Relaxed structures from a DFT study of an ordered monolayer of the sulfonic acid C6H6O3S (R-SO3H → RSO3* + ½ H2, R = phenyl) on bare TiN(100)

They can include metastable forms, forms that only their symmetry keeps from distorting, and reference structures, such as a clean host or a free molecule. Many lattices were held, and may come from another functional. Learned potentials proposed many of the starting structures, and made any amorphous part.

A slab (12 C, 10 H, 20 N, 6 O, 2 S and 20 Ti atoms), relaxed in rev-vdW-DF2 with the first 20 atoms held:
70
Lattice="0 10.77 0 -4.1423 -0.8285 0 0 0 30" pbc="T T F"
Ti -2.071 -0.414 1
N 0 0 1
N -2.485 1.657 1
Ti -0.414 2.071 1
Ti -2.9 3.728 1
N -0.828 4.142 1
N -3.314 5.799 1
Ti -1.243 6.213 1
Ti -3.728 7.87 1
N -1.657 8.285 1
N -2.071 -0.414 3.112
Ti 0 0 3.112
Ti -2.485 1.657 3.112
N -0.414 2.071 3.112
N -2.9 3.728 3.112
Ti -0.828 4.142 3.112
Ti -3.314 5.799 3.112
N -1.243 6.214 3.112
N -3.728 7.87 3.112
Ti -1.657 8.285 3.112
Ti -2.072 -0.41 5.232
N 0 0 5.239
Ti -0.424 2.088 5.224
Ti -2.9 3.731 5.246
Ti -1.24 6.206 5.238
Ti -3.72 7.852 5.217
N -1.653 8.283 5.248
N -2.492 1.659 5.257
N -0.829 4.145 5.267
N -3.312 5.794 5.269
Ti -4.139 9.937 7.236
N -0.435 2.046 7.299
N -2.893 3.741 7.334
N -1.242 6.202 7.315
N -3.712 7.893 7.284
Ti -1.651 8.294 7.348
N -2.072 -0.414 7.352
Ti -2.498 1.648 7.364
Ti -0.828 4.136 7.384
Ti -3.312 5.81 7.387
O -2.795 1.699 9.422
O -0.64 3.936 9.437
O -1.429 8.163 9.361
O -3.484 6.107 9.474
H -0.642 0.727 10.115
S -0.178 7.981 10.156
S -3.659 2.579 10.28
O -3.688 8.419 10.433
H -1.614 5.543 10.899
O -2.96 3.61 10.997
C -0.714 1.08 11.142
C -0.211 2.327 11.5
C -0.661 7.308 11.724
C -1.356 6.101 11.798
H -1.772 10.106 11.818
C -1.326 0.288 12.111
C -0.247 2.769 12.825
H -3.906 8.133 12.779
C -0.332 8.035 12.87
H -3.959 2.907 13.081
H -2.305 4.696 13.107
C -1.737 5.626 13.052
C -1.38 0.721 13.436
C -0.829 1.955 13.795
C -0.719 7.546 14.118
H -1.864 0.095 14.19
C -1.417 6.341 14.209
H -0.859 2.292 14.835
H -0.458 8.107 15.019
H -1.73 5.962 15.186

A slab (12 C, 10 H, 20 N, 6 O, 2 S and 20 Ti atoms), relaxed in rev-vdW-DF2 with the first 20 atoms held:
70
Lattice="5.7992 3.3138 0 -3.3138 5.7992 0 0 0 30" pbc="T T F"
N 0 0 1
Ti -0.414 2.071 1
N 1.657 2.485 1
Ti 3.728 2.9 1
N -0.828 4.142 1
Ti 1.243 4.556 1
N 3.314 4.971 1
Ti -1.243 6.213 1
N 0.828 6.628 1
Ti 2.9 7.042 1
Ti 0 0 3.112
N -0.414 2.071 3.112
Ti 1.657 2.485 3.112
N 3.728 2.9 3.112
Ti -0.828 4.142 3.112
N 1.243 4.557 3.112
Ti 3.314 4.971 3.112
N -1.243 6.213 3.112
Ti 0.828 6.628 3.112
N 2.9 7.042 3.112
Ti -0.422 2.07 5.242
N 1.649 2.487 5.238
Ti 3.73 2.899 5.21
Ti 1.24 4.564 5.245
Ti -1.242 6.211 5.227
Ti 2.906 7.039 5.249
N -0.827 4.142 5.262
N 3.311 4.97 5.277
N -3.31 5.798 5.256
N 0.831 6.628 5.274
N 3.73 2.89 7.201
Ti 1.592 2.485 7.306
N -1.237 6.232 7.295
N 2.9 7.02 7.346
N -0.421 2.062 7.369
Ti -0.812 4.148 7.37
N 1.24 4.577 7.351
Ti 3.325 4.935 7.384
Ti -3.268 5.793 7.354
Ti 0.814 6.665 7.368
O -2.976 5.628 9.45
O 1.635 2.586 9.454
O 3.511 4.14 9.455
O -0.846 4.406 9.481
O 0.537 7.402 9.532
S 3.046 2.794 9.888
S -2.156 4.616 10.175
O 2.987 6.68 10.487
H 0.192 1.268 11.375
C 3.12 2.939 11.647
H 1.913 4.733 11.598
C -1.86 5.36 11.757
H 1.098 7.032 11.89
C 0.762 0.715 12.127
C 2.477 4.038 12.224
H -0.605 3.71 12.363
C 0.582 7.852 12.392
C -1.123 4.617 12.685
C 0.793 1.114 13.464
C 2.615 4.243 13.596
H 0.243 2.005 13.775
C 0.714 8.079 13.762
C -1.092 5.035 14.014
H 2.126 5.101 14.064
C 3.394 3.369 14.362
C -1.803 6.175 14.405
H 1.339 7.412 14.361
H -0.518 4.464 14.749
H 3.516 3.547 15.434
H -1.787 6.494 15.45

A slab (12 C, 10 H, 20 N, 6 O, 2 S and 20 Ti atoms), relaxed in rev-vdW-DF2 with the first 20 atoms held:
70
Lattice="5.7992 3.3138 0 -3.3138 5.7992 0 0 0 30" pbc="T T F"
N 0 0 1
Ti -0.414 2.071 1
N 1.657 2.485 1
Ti 3.728 2.9 1
N -0.828 4.142 1
Ti 1.243 4.556 1
N 3.314 4.971 1
Ti -1.243 6.213 1
N 0.828 6.628 1
Ti 2.9 7.042 1
Ti 0 0 3.112
N -0.414 2.071 3.112
Ti 1.657 2.485 3.112
N 3.728 2.9 3.112
Ti -0.828 4.142 3.112
N 1.243 4.557 3.112
Ti 3.314 4.971 3.112
N -1.243 6.213 3.112
Ti 0.828 6.628 3.112
N 2.9 7.042 3.112
Ti -0.41 2.087 5.226
Ti 3.714 2.902 5.234
N -0.83 4.144 5.249
Ti 1.245 4.561 5.242
Ti -1.227 6.214 5.223
Ti 2.895 7.018 5.235
N 1.657 2.488 5.254
N 3.318 4.966 5.267
N -3.313 5.797 5.253
N 0.829 6.63 5.274
N -0.39 2.056 7.301
N 3.753 2.908 7.326
Ti -0.821 4.125 7.348
Ti -3.308 5.793 7.254
N -1.275 6.206 7.279
N 2.886 7.042 7.318
Ti 1.663 2.517 7.356
N 1.245 4.563 7.357
Ti 3.325 4.977 7.384
Ti 0.797 6.619 7.402
O 1.951 2.598 9.445
O -0.892 3.909 9.386
O 0.249 6.56 9.435
O 3.598 5.16 9.51
S 3.797 6.528 10.11
S -0.911 7.158 10.16
O 2.571 7.266 10.218
O -2.021 6.275 10.43
H 4.304 3.429 10.923
H 0.655 3.537 11.21
C 3.091 1.826 11.726
C 4.025 2.859 11.81
C -1.378 3.076 11.765
C -0.035 3.344 12.034
H 2.437 6.031 12.549
H -1.293 6.043 12.731
C 3.49 6.195 12.79
C -0.57 6.854 12.839
C 4.612 3.132 13.045
H 5.356 3.927 13.119
C 0.385 3.402 13.365
H 1.433 3.616 13.589
C 3.924 6.254 14.113
C 0.019 7.144 14.071
C 0.946 8.186 14.174
C -0.531 3.2 14.401
H 3.205 6.105 14.922
H -0.249 6.55 14.949
H 1.411 8.411 15.137
H -0.197 3.253 15.44

A slab (6 C, 5 H, 12 N, 3 O, 1 S and 12 Ti atoms), relaxed in rev-vdW-DF2 with the first 12 atoms held:
39
Lattice="-3.3138 5.7992 0 -4.1423 -0.8285 0 0 0 30" pbc="T T F"
Ti -2.071 -0.414 1
N 0 0 1
Ti -4.557 1.243 1
N -2.485 1.657 1
N -4.971 3.314 1
Ti -2.9 3.728 1
N -2.071 -0.414 3.112
Ti 0 0 3.112
N -4.557 1.243 3.112
Ti -2.485 1.657 3.112
Ti -4.971 3.314 3.112
N -2.9 3.728 3.112
N -4.142 -0.828 5.25
Ti -4.563 1.263 5.231
Ti -2.895 3.712 5.232
Ti -5.384 5.382 5.246
N -2.485 1.651 5.257
N -4.971 3.319 5.265
Ti 0 0 7.25
N -4.567 1.226 7.314
N -2.892 3.749 7.315
Ti -2.486 1.657 7.367
Ti -4.968 3.315 7.379
N -5.383 5.383 7.376
O -2.672 1.833 9.399
O -4.755 3.138 9.476
S -3.852 2.212 10.238
O -4.476 1.039 10.8
H -3.992 5.079 10.824
C -3.244 3.19 11.584
C -3.453 4.568 11.624
H -2.407 1.444 12.544
C -2.57 2.52 12.611
C -7.117 4.459 12.723
H -3.966 -0.262 12.752
C -2.088 3.251 13.694
C -6.433 3.806 13.75
H -5.682 1.913 14.489
H -6.045 4.378 14.597

A slab (6 C, 5 H, 12 N, 3 O, 1 S and 12 Ti atoms), relaxed in rev-vdW-DF2 with the first 12 atoms held:
39
Lattice="-3.3138 5.7992 0 -4.1423 -0.8285 0 0 0 30" pbc="T T F"
Ti -2.071 -0.414 1
N 0 0 1
Ti -4.557 1.243 1
N -2.485 1.657 1
N -4.971 3.314 1
Ti -2.9 3.728 1
N -2.071 -0.414 3.112
Ti 0 0 3.112
N -4.557 1.243 3.112
Ti -2.485 1.657 3.112
Ti -4.971 3.314 3.112
N -2.9 3.728 3.112
Ti -2.077 -0.395 5.232
Ti -4.552 1.226 5.232
N -4.971 3.314 5.249
Ti -2.899 3.725 5.246
N -2.485 1.662 5.264
N -3.314 5.794 5.256
Ti -4.971 3.314 7.25
N -4.549 1.262 7.315
N -5.396 5.367 7.314
Ti -0.002 -0.001 7.366
Ti -2.482 1.657 7.377
N -2.899 3.725 7.376
O -0.188 0.173 9.398
O -2.271 1.476 9.474
S -1.369 0.55 10.236
H -5.658 2.587 10.829
O -5.306 5.175 10.796
C -4.906 0.698 11.585
C -5.118 2.075 11.628
H -3.242 5.578 12.545
C -4.235 0.027 12.613
C -4.644 2.793 12.73
H -4.807 3.87 12.76
C -3.759 0.756 13.699
C -3.964 2.138 13.758
H -3.214 0.245 14.496
H -3.58 2.709 14.607

A slab (6 C, 5 H, 12 N, 3 O, 1 S and 12 Ti atoms), relaxed in rev-vdW-DF2 with the first 12 atoms held:
39
Lattice="-3.3138 5.7992 0 -4.1423 -0.8285 0 0 0 30" pbc="T T F"
Ti -2.071 -0.414 1
N 0 0 1
Ti -4.557 1.243 1
N -2.485 1.657 1
N -4.971 3.314 1
Ti -2.9 3.728 1
N -2.071 -0.414 3.112
Ti 0 0 3.112
N -4.557 1.243 3.112
Ti -2.485 1.657 3.112
Ti -4.971 3.314 3.112
N -2.9 3.728 3.112
Ti -4.557 1.244 5.246
N -2.485 1.656 5.247
Ti -2.901 3.748 5.232
Ti -5.383 5.363 5.232
N -0.003 0.005 5.26
N -4.968 3.309 5.263
Ti -2.486 1.655 7.244
N -2.091 -0.403 7.318
N -2.881 3.715 7.318
Ti -0.004 -0.001 7.376
N -4.557 1.244 7.374
Ti -4.966 3.315 7.377
O -3.464 5.591 9.417
O -4.795 3.533 9.456
H -2.536 2.434 10.303
S -4.343 4.718 10.263
O -2.075 -0.323 10.901
C -2.51 2.929 11.276
C -3.321 4.032 11.536
H -1.001 1.62 12.056
C -1.658 2.461 12.276
C -3.328 4.647 12.791
H -3.998 5.487 12.978
C -5.787 2.248 13.528
C -2.488 4.16 13.789
H -5.105 1.886 14.303
H -6.627 3.808 14.773

A slab (12 C, 10 H, 28 N, 6 O, 2 S and 28 Ti atoms), relaxed in rev-vdW-DF2 with the first 28 atoms held:
86
Lattice="-5.7992 7.4561 0 -5.7992 -3.3138 0 0 0 30" pbc="T T F"
Ti -6.214 -1.243 1
N -4.142 -0.829 1
Ti -2.071 -0.414 1
N 0 0 1
N -6.628 0.828 1
Ti -4.557 1.243 1
N -2.485 1.657 1
N -9.113 2.485 1
Ti -7.042 2.9 1
N -4.971 3.314 1
Ti -2.9 3.728 1
Ti -9.527 4.556 1
N -7.456 4.971 1
Ti -5.385 5.385 1
N -6.214 -1.243 3.112
Ti -4.142 -0.829 3.112
N -2.071 -0.414 3.112
Ti 0 0 3.112
Ti -6.628 0.828 3.112
N -4.557 1.243 3.112
Ti -2.485 1.657 3.112
Ti -9.113 2.485 3.112
N -7.042 2.9 3.112
Ti -4.971 3.314 3.112
N -2.9 3.728 3.112
N -9.527 4.557 3.112
Ti -7.456 4.971 3.112
N -5.385 5.385 3.112
Ti -6.214 -1.237 5.239
N -4.137 -0.825 5.248
Ti -2.052 -0.404 5.236
Ti -8.694 0.422 5.243
Ti -4.569 1.256 5.23
N -9.112 2.482 5.248
Ti -7.042 2.882 5.225
Ti -9.55 4.538 5.214
N -7.459 4.968 5.246
Ti -5.375 5.381 5.225
N -0.003 0 5.263
N -6.628 0.825 5.264
N -2.487 1.66 5.254
N -4.971 3.316 5.256
Ti -4.135 -0.828 7.246
Ti -7.466 4.979 7.244
N -4.534 1.239 7.333
Ti -2.479 1.657 7.265
Ti -9.113 2.473 7.344
N -7.066 2.909 7.291
N -9.52 4.57 7.278
N -5.403 5.377 7.315
N -6.203 -1.242 7.375
N -2.073 -0.417 7.388
Ti -6.615 0.834 7.376
Ti -4.987 3.318 7.352
N -2.902 3.722 7.372
Ti -5.795 7.451 7.374
O -9.216 2.663 9.406
O -5.332 3.249 9.428
O -6.404 1.016 9.476
O -11.254 4.037 9.494
H -3.02 2.879 9.837
S -9.893 3.815 10.086
O -9.075 5.016 10.151
S -5.772 2.107 10.291
C -3.033 2.034 10.531
H -6.697 -1.309 10.776
C -4.248 1.466 10.936
C -1.846 1.573 11.103
H -5.871 5.095 11.073
O -6.601 2.508 11.4
C -10.171 3.206 11.722
C -4.295 0.469 11.913
C -5.29 5.483 11.911
C -1.881 0.582 12.085
H -5.255 0.058 12.234
C -3.102 0.036 12.49
H -0.953 0.232 12.539
H -8.675 4.5 12.567
C -9.403 3.714 12.769
C -5.438 4.946 13.189
H -3.127 -0.731 13.266
H -6.128 4.113 13.335
C -9.574 3.177 14.046
C -4.685 5.452 14.254
H -8.978 3.561 14.878
H -4.802 5.022 15.251

A slab (12 C, 10 H, 28 N, 6 O, 2 S and 28 Ti atoms), relaxed in rev-vdW-DF2 with the first 28 atoms held:
86
Lattice="-5.7992 7.4561 0 -5.7992 -3.3138 0 0 0 30" pbc="T T F"
Ti -6.214 -1.243 1
N -4.142 -0.829 1
Ti -2.071 -0.414 1
N 0 0 1
N -6.628 0.828 1
Ti -4.557 1.243 1
N -2.485 1.657 1
N -9.113 2.485 1
Ti -7.042 2.9 1
N -4.971 3.314 1
Ti -2.9 3.728 1
Ti -9.527 4.556 1
N -7.456 4.971 1
Ti -5.385 5.385 1
N -6.214 -1.243 3.112
Ti -4.142 -0.829 3.112
N -2.071 -0.414 3.112
Ti 0 0 3.112
Ti -6.628 0.828 3.112
N -4.557 1.243 3.112
Ti -2.485 1.657 3.112
Ti -9.113 2.485 3.112
N -7.042 2.9 3.112
Ti -4.971 3.314 3.112
N -2.9 3.728 3.112
N -9.527 4.557 3.112
Ti -7.456 4.971 3.112
N -5.385 5.385 3.112
Ti -6.197 -1.258 5.215
Ti -2.071 -0.427 5.246
N -6.632 0.827 5.245
Ti -4.556 1.238 5.231
Ti -7.025 2.922 5.217
Ti -2.918 3.723 5.231
Ti -9.526 4.568 5.239
Ti -5.397 5.39 5.234
N -4.138 -0.826 5.258
N -2.482 1.654 5.255
N -9.112 2.488 5.25
N -4.969 3.315 5.256
N -7.459 4.974 5.261
N -5.797 7.452 5.261
Ti -6.638 0.826 7.247
N -6.225 -1.238 7.268
N -4.563 1.243 7.347
Ti -2.488 1.663 7.266
Ti -9.107 2.476 7.253
N -7.051 2.886 7.276
N -9.514 4.546 7.334
N -5.369 5.397 7.34
Ti -4.142 -0.822 7.359
N -2.074 -0.407 7.382
N -8.695 0.415 7.375
Ti -4.969 3.309 7.357
Ti -11.592 4.14 7.361
Ti -7.455 4.978 7.365
O -4.468 -0.909 9.449
O -5.284 3.303 9.443
O -5.689 -3.044 9.511
O -7.278 4.748 9.491
O -6.891 -0.954 10.024
S -5.614 -1.651 10.062
O -7.485 2.366 10.115
S -6.623 3.534 10.078
H -5.244 5.824 11.117
H -8.817 5.626 11.283
C -6.184 3.972 11.736
C -5.125 -1.784 11.764
C -5.465 5.152 11.951
C -3.764 -1.828 12.081
H -1.366 1.607 12.465
H -7.034 2.168 12.551
C -6.112 -1.76 12.751
C -6.48 3.084 12.77
C -5.035 5.443 13.245
C -3.388 -1.839 13.425
H -10.263 3.04 13.43
H -8.127 5.589 13.687
C -5.721 -1.773 14.091
C -6.041 3.389 14.06
C -5.322 4.563 14.295
C -4.364 -1.806 14.426
H -6.482 -1.75 14.875
H -6.253 2.698 14.879
H -4.974 4.795 15.305
H -4.063 -1.81 15.477

A slab (12 C, 10 H, 28 N, 6 O, 2 S and 28 Ti atoms), relaxed in rev-vdW-DF2 with the first 28 atoms held:
86
Lattice="-5.7992 7.4561 0 -5.7992 -3.3138 0 0 0 30" pbc="T T F"
Ti -6.214 -1.243 1
N -4.142 -0.829 1
Ti -2.071 -0.414 1
N 0 0 1
N -6.628 0.828 1
Ti -4.557 1.243 1
N -2.485 1.657 1
N -9.113 2.485 1
Ti -7.042 2.9 1
N -4.971 3.314 1
Ti -2.9 3.728 1
Ti -9.527 4.556 1
N -7.456 4.971 1
Ti -5.385 5.385 1
N -6.214 -1.243 3.112
Ti -4.142 -0.829 3.112
N -2.071 -0.414 3.112
Ti 0 0 3.112
Ti -6.628 0.828 3.112
N -4.557 1.243 3.112
Ti -2.485 1.657 3.112
Ti -9.113 2.485 3.112
N -7.042 2.9 3.112
Ti -4.971 3.314 3.112
N -2.9 3.728 3.112
N -9.527 4.557 3.112
Ti -7.456 4.971 3.112
N -5.385 5.385 3.112
Ti -6.196 -1.239 5.231
Ti -2.088 -0.435 5.216
Ti -4.556 1.247 5.234
N -2.48 1.658 5.246
Ti -7.042 2.913 5.244
Ti -2.915 3.741 5.213
Ti -9.514 4.552 5.233
Ti -5.386 5.373 5.239
N -4.144 -0.829 5.256
N -6.63 0.831 5.255
N -9.115 2.489 5.259
N -4.975 3.312 5.259
N -7.453 4.968 5.262
N -5.799 7.453 5.252
Ti -2.473 1.661 7.249
N -2.063 -0.403 7.274
Ti -0.005 0.007 7.255
N -8.687 0.41 7.263
Ti -6.623 0.823 7.266
N -9.542 4.545 7.339
N -5.397 5.395 7.335
N -6.216 -1.243 7.377
Ti -4.145 -0.826 7.355
N -4.549 1.242 7.353
Ti -9.119 2.491 7.356
N -7.037 2.893 7.379
Ti -4.97 3.307 7.36
Ti -7.455 4.961 7.368
O -3.824 -0.812 9.454
O -9.195 2.224 9.496
O -4.637 3.402 9.459
O -7.63 5.189 9.499
O -8.011 0.12 9.989
S -3.481 4.15 10.044
S -2.48 -1.045 10.07
O -1.602 0.116 10.07
H -4.997 -1.538 11.414
H -5.111 2.517 11.729
C -2.865 -1.419 11.762
C -3.914 4.316 11.754
H -8.583 2.829 12.006
C -4.196 -1.578 12.155
C -4.697 3.319 12.343
H -6.58 6.119 12.348
C -9.177 2.054 12.498
C -7.613 5.989 12.682
C -4.476 -1.765 13.511
C -4.936 3.375 13.716
H -5.514 -1.88 13.832
C -9.425 2.095 13.872
C -7.91 5.796 14.031
H -5.548 2.602 14.188
C -3.439 -1.796 14.445
H -9.017 2.915 14.464
C -4.396 4.414 14.479
H -7.096 5.759 14.759
H -3.667 -1.929 15.506
H -4.578 4.451 15.556
